Formula	Space group	Case	Functional	Volume [Å³ per atom]
Co2Ni2CuPd	P3m1	-1% uniaxial strain along [0001]	MACE-MPA-0 (machine-learned potential)	12